1. NbPdSi [No. 194]: SevenNet-0 (machine-learned potential) (remark: without LO-TO splitting) maximum zone-center phonon frequency (no LO-TO splitting) 307 cm-1
2. BAl4As4Sb [No. 119], +4.5% shear strain between [100] and [001]: DFT (r2SCAN) (remark: without LO-TO splitting) maximum zone-center phonon frequency (no LO-TO splitting) 565 cm-1
3. Sc3ZnO [No. 221]: vdW-DF-C09 (remark: without LO-TO splitting) maximum zone-center phonon frequency (no LO-TO splitting) 531 cm-1
4. Ba3SrTaNbO9 [P3m1]: DFT-PBEsol (remark: without LO-TO splitting) maximum zone-center phonon frequency (no LO-TO splitting) 825 cm-1